DFT results

tetragonal RbCuTiN2 (space group P-4m2) was studied in LDA (remark: doubtful: it includes the strain energy of another functional's geometry), where its formation energy equals -0.8 eV/atom.
Within PBEsol, hexagonal ZrN (space group P63/mmc) (remark: doubtful) is found to have a formation energy of -1.8 eV/atom. In the lab, ZrN (Fm-3m) shows a formation enthalpy of -365.3 kJ/mol (298.15 K).
Within PBE, orthorhombic ErCoGe3 (space group Cmmm) is found to have a formation energy of -0.5 eV/atom.
monoclinic Mn3Al4Si2 (space group C2) was studied in PBE, where its formation energy equals -0.3 eV/atom.
monoclinic InAuS3 (space group C2/c) was studied in r2SCAN (remark: doubtful: it includes the strain energy of another functional's geometry), where its formation energy equals -0.3 eV/atom.
cubic AlGa3N4 (space group Pm-3m) was studied in WC (remark: doubtful: it includes the strain energy of another functional's geometry), where its formation energy equals -0.4 eV/atom.
orthorhombic Ni2CuSn (space group Amm2) was studied in PBEsol, where its formation energy equals -0.2 eV/atom.
Within PBE, triclinic Mg4ZrSnSi2N8 (space group P1) (remark: doubtful: it includes the strain energy of another functional's geometry) is found to have a formation energy of -0.9 eV/atom.